Se-doped InAlP$_{2}$ (P4̅m2), 6.25% Se_P, 1.4×10²¹ cm⁻³, atomically ordered alloy, neutral dopants on a regular lattice, r2SCAN cell of the dopant-free crystal, SOC off by TASK on r²SCAN geometries (remark: the same calculation in HSE06 missed its lab check) -> optical effective mass along c (undoped host with as many electrons in rigid bands) 0.381 m_e, optical effective mass perpendicular to c (undoped host with as many electrons in rigid bands) 0.504 m_e
Ga-doped wurtzite CdSe (P6₃mc) with Ga on 2.78% of the Cd sites (4.9×10²⁰ cm⁻³), neutral dopant repeated periodically, cell clamped at the dopant-free r2SCAN+rVV10 lattice, SO coupling ignored by DFT-r2SCAN (remark: the same calculation in HSE06 missed its lab check) -> optical effective mass along c (undoped host with as many electrons in rigid bands) 0.311 m_e, optical effective mass perpendicular to c (undoped host with as many electrons in rigid bands) 0.345 m_e
anatase TiO$_{2}$ (I41/amd) doped with H on 0.781% of the O sites (4.6×10²⁰ cm⁻³), neutral dopants on a regular lattice, r2SCAN cell of the dopant-free crystal, SOC off by DFT-r2SCAN (remark: the same calculation in HSE06 missed its lab check) -> optical effective mass along c (undoped host with as many electrons in rigid bands) 5.09 m_e, optical effective mass perpendicular to c (undoped host with as many electrons in rigid bands) 0.541 m_e
antimony-doped R3m InGaZnO$_{4}$ with a dopant concentration of 1.4×10²¹ cm⁻³ (11.1% of the zinc sites), gallium and zinc occupying different crystal layers, neutral dopant superlattice, r2SCAN cell parameters of the undoped host, site symmetry m (C$_{s}$), SOC excluded by LAK on r²SCAN geometries (remark: the same calculation in HSE06 missed its lab check; another form is close in energy, and other methods may prefer it) -> optical effective mass along c (undoped host with as many electrons in rigid bands) 0.518 m_e, optical effective mass perpendicular to c (undoped host with as many electrons in rigid bands) 0.444 m_e